Simulation summary

crystal & symmetry & case & method & remark & result \\
\hline
cubic RhZnSn & F$\bar{4}$3m & - & OFR2 & - & density of states within about 0.2 eV of the Fermi level 0.508 states/eV per atom; mean Fermi velocity 8.267 10⁵ m/s \\
Hg2SiTe4 & I-4 & B substituting for Si, 1 in 5 & r²SCAN & - & substitution energy 1.58 eV \\
monoclinic HCuTlSO$_{5}$ & P2$_{1}$/m & neutral missing O atom (site 1 of 4), 36-atom supercell, elemental reference states & AM05 & doubtful: it includes the strain energy of another functional's geometry & formation energy 2.65 eV \\
monoclinic TaMo$_{3}$Se$_{8}$ & Pm & Fe replacing Mo (site 3 of 3), 1-in-6 replacement & rVV10 & - & substitution energy 1.25 eV \\
trigonal Rh$_{2}$Ga$_{2}$Ge (10$\bar{1}$0) & P$\bar{3}$m1 & 10.7 Å slab & HSE & doubtful: it includes the strain energy of another functional's geometry & surface energy 1.52 J/m² \\
TiSTe & P2/m & I substituting for Te, 1 in 8 & HSEsol & - & density of states within about 0.4 eV of the Fermi level 0.298 states/eV per atom \\
Sc4SbS2 & P21/m & neutral Sb vacancy, 28-atom cell, from the pure elements & r²SCAN & - & formation energy 3.56 eV \\
monoclinic Cd$_{3}$Zn$_{4}$O$_{7}$ & Cm & Ni replacing Zn (site 4 of 4), 1-in-8 replacement & r²SCAN & - & lattice constant a 14.43 Å; lattice constant b 3.381 Å; lattice constant c 8.247 Å; mean distance from the doped site to its 4 nearest neighbours 1.967 Å; change in volume per atom -0.264 % \\
Pd$_{8}$AgZn$_{2}$ & - & film, in (010) orientation,, thickness ≈ 10 Å, indices referred to the ordered cell, Pt substituted for the outermost Pd & GGA-PBEsol & - & mean distance to the nearest neighbour 2.573 Å; height between the outermost atoms 9.169 Å; distance from a replaced site to the nearest atom of the rest of the film 2.489 Å \\
Rh2Pt & Pnma & neutral Rh vacancy (site 1 of 2), 24-atom cell & r2SCAN+SOC & - & density of states within about 0.4 eV of the Fermi level 1.434 states/eV per atom \\
monoclinic Cd$_{3}$O$_{2}$Cl$_{2}$ (001) & P2$_{1}$/c & 11.9 Å slab & EV93 & - & electron affinity 3.93 eV \\
orthorhombic Zr$_{2}$Sn & Pnma & - & GGA-PBEsol & - & lowest optical phonon at the zone centre (negative if imaginary) 69.93 cm⁻¹ \\
tetragonal Ga$_{2}$S$_{2}$Te & I4$_{1}$md & Ca replacing Ga, 4.17% Ca doping & GGA-PBEsol & - & net spin moment of the cell 1 μB; largest spin moment on one atom 0.269 μB \\
cubic VGe (001) & P2$_{1}$3 & 7.2 Å slab & GGA-PBEsol & - & surface energy 1.85 J/m² \\
monoclinic Zn$_{3}$SSe$_{2}$ & Cm & neutral S on the Se site (site 3 of 4), 36-atom supercell, elemental reference states & GGA-PBEsol & - & formation energy -0.28 eV \\
orthorhombic SrIr$_{2}$B$_{2}$ & Fddd & neutral missing B atom, 30-atom host supercell & r²SCAN & - & mean outward shift of the defect site's first shell of neighbours 0.052 Å; largest shift of a host atom 0.090 Å \\
cubic AuIn$_{2}$ & Fm$\bar{3}$m & Mg replacing Au, 1-in-8 replacement & HSE & - & density of states within about 0.4 eV of the Fermi level 0.310 states/eV per atom \\
tetragonal MgPd$_{14}$In & P4/mmm & neutral missing Pd atom (site 3 of 5), 32-atom supercell, elemental reference states & r²SCAN & doubtful & formation energy 1.44 eV \\
rhombohedral CdIn$_{4}$Sb$_{4}$S (11$\bar{2}$0) & R3m & 9.1 Å slab & r²SCAN & - & mean distance to the nearest neighbour 2.719 Å; distance between the film's outermost nuclei 7.709 Å; shortest distance between two atoms 2.447 Å \\
tetragonal WFeIr$_{6}$ & P4/mmm & Au replacing Ir (site 2 of 2), 1-in-24 replacement & PET-OMat-S (machine-learned potential) & - & substitution energy 1.23 eV \\
ScSb5Se3Te6 & P1 & neutral Te vacancy (site 1 of 6), 30-atom cell & HSE06+D3(BJ) & - & calculated widest gap near the Fermi level 0.936 eV; calculated gap between filled and empty levels 0.936 eV \\
orthorhombic ZnHg$_{2}$SSe$_{2}$ & Cmc2$_{1}$ & - & PET-MAD-S 1.6+D3(BJ) (machine-learned potential) & - & bulk modulus 57 GPa \\
tetragonal Ti$_{2}$Al$_{5}$ & I4/mmm & neutral Al on the Ti site, 35-atom host supercell & GGA-PBEsol & - & density of states within about 0.4 eV of the Fermi level 0.650 states/eV per atom \\
rhombohedral Co$_{7}$Pt$_{6}$ (10$\bar{1}$1) & R$\bar{3}$m & 12.1 Å slab & r²SCAN & - & density of states within about 0.2 eV of the Fermi level 0.643 states/eV per atom; spin polarisation near the Fermi level -59.76 %; largest spin moment on one atom 2.219 μB \\
orthorhombic AgCu$_{2}$Al (001) & Pmmn & 14.0 Å slab & r²SCAN & - & work function 4.35 eV \\
orthorhombic VIr$_{2}$Al$_{8}$ & Immm & - & DFT-LDA & doubtful: it includes the strain energy of another functional's geometry & formation energy -0.57 eV per atom \\
monoclinic Au$_{3}$Cu$_{12}$Zn$_{10}$Ag$_{2}$ & C2/m & two solute atoms near each other & r²SCAN & doubtful & density of states within about 0.4 eV of the Fermi level 0.301 states/eV per atom; interaction energy of the pair (negative for attraction) 0.040 eV \\
tetragonal ZrCo$_{4}$Ge$_{6}$ (001) & I$\bar{4}$2m & 12.8 Å slab & r2SCAN+rVV10 & - & calculated band gap 0.00 eV \\
orthorhombic Cu$_{2}$O$_{3}$ & Fdd2 & Pd replacing Cu, 1-in-12 replacement & MACE-MPA-0 (machine-learned potential) & - & substitution energy 0.56 eV \\
LuAu$_{3}$ & - & film, in (100) orientation,, thickness ≈ 7 Å, Ag substituted for the outermost Au & GGA-PBEsol & - & calculated band gap 0.00 eV \\
BaIn2Te4 & Cccm & - & r2SCAN+D3(BJ)-ATM & - & calculated widest gap near the Fermi level 1.290 eV; calculated gap between filled and empty levels 1.290 eV \\
rhombohedral Ag$_{2}$TeI$_{6}$ & R$\bar{3}$ & - & rVV10 & - & formation energy -0.51 eV per atom \\